* orthorhombic CuSrSe2 (space group Cmcm): PBEsol+DMFT largest paramagnetic-state d-shell local moment at long times 0.004 μ_B, maximum equal-time d-shell moment 0.427 μ_B, quasiparticle mass renormalization 1.006
* LuHfZr2N4 (space group P2/m): HSE06 density of states within about 0.2 eV of the Fermi energy 0.232 states/eV per atom
* triclinic BiSn2SbTe5 (space group P1): TASK reflectance R at λ = 589 nm 56.91 %, refractive index at 589 nm 4.158, imaginary refractive index (589 nm) 3.463, refractive index at 193 nm 0.925, imaginary refractive index (193 nm) 1.261
* tetragonal FeRuCaP2 (space group I-4m2): r2SCAN V/N 15.3 Å^3/atom